First-principles data

Within DFT-r2SCAN, a near-interface oxygen vacancy in the Al2O3/As-terminated GaAs(001) stack (2.5 Å into the amorphous Al2O3 from interface 1, the upper As-terminated (001) face of GaAs against Al2O3, total charge +1, reaction: H in the O vacancy → the vacancy + H on a nearby anion) (remark: one path at one site in one model; not checked against measurements) is found to have a ΔE‡ (forward) of 2.15 eV.
Within DFT-HSE06, Tc on Ga's site in β-Ga2O3 [C2/m] (charge +3, spin 1/2, on the Ga site with 4 O at a mean 1.84 Å, about Cs symmetry, nucleus: Ga with 4 O at 1.81 to 1.97 Å, 3.16 Å from the atom with the most spin, mean of 2 alike) is found to have a ⁶⁹Ga quadrupole coupling constant of 54.6 MHz, an EFG asymmetry parameter η of 0.40, a Voronoi spin population of the atom of 0.006 electrons, a net s-electron spin within the atom's projector augmented-wave sphere of 0.002 electrons, a net p-electron spin within the atom's projector augmented-wave sphere of 0.005 electrons and an integrated d spin density inside the atomic PAW sphere of 0.002 electrons.
Within r2SCAN molecular dynamics, one impact of a neutral 50 eV Ar atom on hydroxylated m-HfO2 (-111) bearing 2.3 on-top OH/nm² and 2.3 bridge-bonded OH/nm² (incident along the normal, aimed at a point 0.1 Å from the highest Hf atom, on a line that passes 1.78 Å from O 0.7 Å below the top and 0.10 Å from Hf 1.7 Å below the top, slab at 0 K, at the moment of the greatest force on the projectile) (remark: the pseudopotentials make the closest collision's repulsion too high; one trajectory, not a mean) is found to have a F_net on the projectile of 147.2 eV/Å, a projectile–nearest Hf distance of 1.38 Å and a projectile position along the inward surface normal, with the highest host atom as zero of 0.41 Å.
the reaction Al(CH3)2Cl* → Al(CH3)Cl* + CH3* on Al/Ni-terminated NiAl(110) precovered with 3.2 PF3 per nm² (0.94 nm² cell) was studied in RPBE//rev-vdW-DF2, where its transition-state energy referenced to the vapour-phase reactant equals 1.25 eV and its TS energy shift, covered minus clean surface, gas-referenced equals 1.19 eV.
a C dangling bond (backed by three C) with added H near the interface of SiO2 on diamond(111) (0.9 Å into the diamond from interface 1) was studied in DFT-HSE06 (remark: one site in one model; shallow levels aren't counted; a lower structure may be missing), where its stable charge across the gap of diamond equals 0.00 e.
An F atom (bonded to W; one of 5 alike) of intact adsorbed WF6 on β-Si3N4(0001) with 6.0 OH and 6.0 NH per nm² (coverage 0.67 per nm²) was studied in HSE06 ΔSCF on r2SCAN+rVV10 geometries (remark: not checked against measurements; the surface is metastable, as it has a lower form; a bond of the surface opens; less sure, as electrons probably drifted into a level that the hole pulls down), where its F 1s binding energy minus that of F bonded to W in gaseous WF6 equals -2.65 eV.
Within DFT-PBEsol, Si diffusion along the Σ3 (112)[1-10] symmetric tilt grain boundary in fcc Cu (remark: the same calculation in r2SCAN missed its lab check) is found to have an activation energy for diffusion along [1-10] (including any defect formation energy) of 1.34 eV, an activation energy for diffusion along [11-1] (including any defect formation energy) of 1.62 eV, a minimum activation energy over directions, referenced to bulk diffusion of -0.52 eV and a ΔQ + E_seg for the direction of lowest activation energy, with ΔQ = Q_gb − Q_bulk of -0.67 eV.
the cleavage of N2O* into N2* and O* on the (111) face of iridium predosed with 2.5 Me-amd per square nanometre (1.61 nm² cell, Me-amd: N,N'-dimethylacetamidinate) was studied in optB88-vdW//rev-vdW-DF2 (remark: the same calculation in rev-vdW-DF2 missed its lab check on clean surfaces' barriers), where its intrinsic activation energy of the surface step, from the adsorbed reactant equals 0.02 eV, its transition-state energy relative to the separately adsorbed products equals 1.91 eV and its transition-state energy referenced to the vapour-phase reactant equals -1.11 eV.
Within DFT-r2SCAN, an O atom (bonded to 2 In and 1 Ga; 2.44 Å from the defect) at an O vacancy holding two H (charge 0; as two H on metals; the missing O was bonded to 1 In, 1 Ga and 1 Zn; nearest metals Ga at 1.8 Å, Zn at 1.9 Å, In at 2.2 Å, Ga at 3.2 Å and Ga at 3.5 Å) in amorphous In-Ga-Zn-O (In:Ga:Zn = 3:2:1) (remark: such values missed their lab check; a learned potential made the glass) is found to have a C_Q(¹⁷O) of 4.77 MHz and an EFG asymmetry parameter η of 0.65.
Within DFT-r2SCAN, N on O's site next to Y on Hf's site in HfZrO4 [Pc] (an ordered alloy, in its lowest form at each charge) (remark: not checked against measurements) is found to have a relaxation volume for q = +2, E_F at the VBM of 12.2 Å³, a charge-state +2 relaxation volume, Fermi level pinned to the conduction band edge of 16.4 Å³, a strain derivative of the defect formation energy, dE_f/dε, for biaxial tension in the (001) plane, q = +2, E_F at the VBM of -261 meV/% and a strain sensitivity of the charged-state formation energy at the VBM, q = +2, uniaxial tensile stress along [100], signed per unit tensile strain of -57 meV/%.
A gallium-for-tungsten substitution in W2C [P-31m, trigonal] was studied in DFT-r2SCAN, where its Ga Bader charge equals 0.77 e, its magnetic moment on the Ga atom equals 0 Bohr magnetons, its relaxation volume equals 0.2 Å³, its shortest Ga-C interatomic distance equals 2.17 Å and its shortest Ga-W interatomic distance equals 2.66 Å.
Within r2SCAN+rVV10, Pca2₁ Hf0.5Zr0.5O2 with 12.5% Gd on cation sites, compensated by vacancies on 3.12% of O sites (clamped to the polar phase's (001) plane at +2% biaxial strain, in its own lowest orientation, one quasi-random Hf14Zr14Gd4O62 cell) is found to have an effective coordination number of Gd of 6.8, a mean Gd bond length of 2.334 Å, an effective coordination number of Hf of 6.4, a mean Hf bond length of 2.128 Å, an effective coordination number of Zr of 6.4 and a mean Zr bond length of 2.148 Å.
a wurtzite-phase Zn0.67Mg0.33O (0001) layer between two grounded Al-terminated RuAl (001) contacts (8 cation planes thick, ordered alloy with zigzag chains of the rarer cation, CsCl-type RuAl strained to fit the film, abrupt single-domain model) was studied in PBEsol on r2SCAN+rVV10 geometries (remark: the same calculation in HSE06 missed its lab check; the electrode is strained by up to 5.9%; sensitive to the k-mesh; carriers spilled into the film in r2SCAN+rVV10, so barriers and fields reflect a pinned band edge, not the interface), where its n-type Schottky barrier with polarisation pointing away from the interface equals -0.39 eV, its E_C − E_F at the interface that the polarisation points towards equals -0.70 eV, its p-type Schottky barrier with polarisation pointing away from the interface equals 2.02 eV and its hole Schottky barrier height with polarization pointing toward the interface equals 2.33 eV.
A hydrogen–oxygen defect pair (H_i–O_i) in cubic In2O3 (net spin 0 μB at charge +1 and 1 μB at charge 0, in a metastable form at charge +1) was studied in HISS (remark: a lower electronic state was found; one charge is never the lowest (negative U); from an extrapolated curve; such values missed their lab check), where its ΔE_rel at q = 0, initial geometry q = +1 equals 4.76 eV.
Within harmonic transition-state theory on optB88-vdW//rev-vdW-DF2, Co(CH2CCH2)(CO)2* dissociation into Co(CH2CCH2)(CO)* and CO* on Co(0001) (remark: the same calculation in rev-vdW-DF2 missed its lab check on barriers; the saddle has no imaginary mode on a rigid slab; an earlier saddle may be higher) is found to have a log10 of the forward rate constant in s⁻¹ at 200 °C of 12.8, a log10 of the forward rate constant in s⁻¹ at 300 °C of 12.8, a log10 of the forward rate constant in s⁻¹ at 400 °C of 12.9 and a common logarithm of the rate constant of the back reaction in s⁻¹ per site, at 300 °C and unit coverages of 10.0.
An O atom (neighbours Zn at 1.93 Å (which has 4 O), Ga at 1.95 Å (4 O), Zn at 2.07 Å (4 O), Zn at 2.16 Å (4 O)) in amorphous Ga-Zn oxide (Ga:Zn = 1:1) (defect-free, quenched sample 8, 1 eV broadening, energy scale calibrated to ZnO's measured peak) was studied in LAK with a full core hole on r2SCAN geometries (remark: such values missed their lab check; a learned potential made the glass), where its rising-edge energy at 0.25 Mb in the O K-edge absorption spectrum equals 532.28 eV, its O K-edge absorption centroid position in the 528–548 eV window equals 538.15 eV and its position of the only O K-edge absorption peak equals 534.7 eV.
Within optB86b-vdW on r2SCAN geometries, vacancy-mediated rhodium diffusion in NbC [Fm-3m, cubic] (on Nb's site, paired with a vacancy of Nb) (remark: not checked against measurements) is found to have a solute–vacancy binding energy (positive = attractive) of 0.22 eV.
Within DD-r2SCAN, a sulfur–zirconium defect pair (S_N–Zr_Al) in w-AlN (in its lowest form at each charge) (remark: not checked against measurements) is found to have a relaxation volume ΔV_rel of the 0 charge state of 22.3 Å³, a rate of change of formation energy with (001) in-plane biaxial tensile strain at charge 0 of -499 meV/% and a strain coefficient of the formation energy for uniaxial stress along [100], tension positive, charge state q = 0 of -178 meV/%.
Within ωB97M-V//r2SCAN+rVV10, the etch reaction MgO(s) + 2 HCl(g) + N2H4(g) → MgCl2(N2H4)(g) + H2O(g) of MgO bulk phase [Fm-3m] (remark: only r2SCAN+rVV10 has a lab check's verdict) is found to have a ΔE_rxn per atom removed (overall reaction) of 0.13 eV.
Ir in place of one Zr atom 4.6 Å below the Si-terminated ZrSi2(021) surface (axes c < a < b) was studied in rev-vdW-DF2 (remark: this method missed its lab check on pure metals), where its formation energy of substitutional Ir on the Zr site (referenced to the elemental solids) equals 2.84 eV.
Fe on Ga's site next to interstitial N in wurtzite GaN [P63mc] (net spin 4 μB at charge 0 and 3 μB at charge -1) was studied in HISS + one-dimensional multiphonon theory with HSE06 coupling (remark: such values missed their lab check badly, and real capture can be far faster), where its electron-capture cross section of the 0 charge state at 300 K, direct multiphonon process equals 3.5e-19 cm².
an O vacancy near the interface of SiO2 on the polar faces of 4H-SiC (model 3) (5.3 Å into the amorphous SiO2 from interface 1, the Si face, (0001), of 4H-SiC against SiO2, at a site bonded to 2 Si) was studied in HISS (remark: one site in one model; a metastable level in HSE06; the same calculation in HSE06 missed its lab check), where its defect level (+1/0) above E_V of 4H-SiC equals 0.36 eV.
Cobalt in an interstitial position in MgZnO2 [Pmc21, orthorhombic] (an ordered alloy) was studied in DD-RSH-CAM, where its nearest-neighbor Co-O distance (charge state +3) equals 1.77 Å, its nearest-neighbor Co-O distance (charge state +2) equals 2.04 Å and its nearest-neighbor Co-O distance (charge state 0) equals 1.90 Å.
A boron–phosphorus defect pair (B_Si–P_Si) in quartz (SiO2) [P3221, trigonal] (net spin 1 μB at charge -1 and 0 μB at charge -2, in a metastable form at charge -2) was studied in DD-r2SCAN (remark: one charge is never the lowest (negative U); the pair isn't bound at some charges), where its (−/2−) CTL above the VBM equals 8.30 eV and its (−/2−) CTL below the CBM equals 2.28 eV.